{"formula": "diffusion of the pair of substitutional Si and a vacancy on Ta sites along the (11-21) twin boundary in WC-type TaN", "xc": "RPBE", "remark": "not checked against measurements; not relaxed in its magnetic state", "lowest activation energy for migration along the boundary minus that in the bulk [eV]": -0.56, "migration barrier in the easiest direction minus the bulk's, plus the segregation energy [eV]": -3.17}